Computed values

crystal; symmetry; method; result
Au4MoTe4; P1; r²SCAN+rVV10; "density 10.90 g/cm3; energy relative to competing phases 85 meV/atom; cohesive energy per atom 3.53 eV per atom; electronic density of states at the Fermi level N(EF) 0.26 per eV per atom"
Cs5Ni2Fe3O10; C2; r²SCAN+U; "density 5.06 g/cm3; energy relative to competing phases 28 meV/atom"